Task: estimate the PBEsol result for Pb substituting for Mn in Na3Mn2SbO6 (C2/m) (1 in 6).
Answer: total spin moment ms of the cell 5 μ_B and largest local magnetic moment (spin contribution) 4.254 μ_B

Q: What does r²SCAN give for the point defect Cd_Ag in AgCo₂GaF₈ (Cmmm) (substituted fraction x = 1/4) (remark: not the ground state)?
A: The total spin moment ms of the cell is 23 μ_B and the largest local magnetic moment (spin contribution) is 2.599 μ_B.